DFT results

Task: estimate the GGA-PBE result for HfNbV4 [#216].
Answer: ρ 8.35 g/cc, energy above the lowest-energy combination of other phases 19 meV atom⁻¹, atomization energy per atom 5.83 eV atom⁻¹ and N(E_F) 2.27 per eV per atom

Task: estimate the r²SCAN result for spinel Y2CdSe4 [#227].
Answer: ρ 4.98 g/cc, energy above the lowest-energy combination of other phases 4 meV atom⁻¹ and atomization energy per atom 4.56 eV atom⁻¹

Task: estimate the r²SCAN result for ThMn2Cu2 [#139].
Answer: ρ 8.67 g/cc, atomization energy per atom 4.10 eV atom⁻¹ and N(E_F) 0.713 per eV per atom

Q: What does r²SCAN give for ordered Rb0.5Li0.5LuO2 [#160]?
A: The volume per atom is 14.4 A^3/atom.